| compound | symmetry | system | method | remark | result |
|---|---|---|---|---|---|
| In₂AlPAs₂ | P3m1 | Si_As defect (site 3 of 4), 1 in 16 | DFT (r2SCAN) | doubtful: the moment doesn't fit the electron count, so bands are partly filled on this k-mesh | net spin moment of the cell 0.556 μB; largest spin moment on one atom 0.107 μB |
| CaLa3Se4 | Cmmm | I substituting for Se (next to 2 Ca and 4 La), 1 in 16 | DFT-LDA | - | density of states within about 0.4 eV of the Fermi level 0.472 states/eV per atom |
| ScAgTe₂O₈ (010) | Cmmm | 10.7 Å film | HLE16 | - | electron affinity 7.6 eV |
| Fe₄CoAl | P4/mmm | neutral Al_Fe defect (14-fold site), 24-atom cell, from the pure elements | optPBE-vdW | doubtful: it includes the strain energy of another functional's geometry | defect formation energy -0.3 eV |
| Mg2LaZn3 | P6/mmm | Ni substituting for Zn, 1 in 18 | DFT (PBEsol) | - | density of states within about 0.4 eV of the Fermi level 0.487 states/eV per atom |
| TiPtAg | P2/m | - | r²SCAN+SOC | - | density of states within about 0.4 eV of the Fermi level 0.780 states/eV per atom; largest spin moment on one atom 0.806 μB; largest orbital moment on one atom, in size 0.023 μB |
| Pd₂Si₅GeP₄ | P1 | - | PET-MAD-S 1.6 (machine-learned potential) | - | bulk modulus 104 GPa |
| Nb₅Te₄ | I4/m | Lu_Nb defect (7-fold site), 1 in 15 | HISS | doubtful: the cells may differ in a second way, such as a distortion that only some of them made, so their differences needn't come from the stated change | density of states within about 0.4 eV of the Fermi level 0.266 states/eV per atom |
| La₃Sb | Pm3̄m | Ga_Sb defect, 1 in 8 | PET-OMAD-S (machine-learned potential) | - | substitution energy 1.4 eV |
| AgCd2AlS4 | I-42m | (100) surface, 14.3 Å film | vdW-DF2 | doubtful: it includes the strain energy of another functional's geometry | surface energy 0.7 J/m² |
| TiAl₂Cl₈ | C2/c | neutral Vac_Ti defect, 44-atom cell | r²SCAN+D3(BJ) | - | mean outward shift of the defect site's first shell of neighbours 0.091 Å; largest shift of a host atom 0.355 Å |
| La₄Co₂PdAuC₂ | I4/mmm | - | DFT (PBEsol) | - | volume 20 Å³ per atom |